transition state for aqueous cleavage of the Nb-O bond in the NbO(OH)2-ONbO(OH)2 cluster model of Nb2O5 by OH⁻, 3 further explicit waters, etchant at 1 mol/L, hydrolysis; at this point: Nb-O breaks
functional: ωB97M-V/SMD//B3LYP-D4
Nb(central)–O(leaving) Wiberg index: 0.07